Calculated properties

According to r2SCAN, La5Pd2Bi in I4/mcm has a formation energy of -0.7 eV/atom.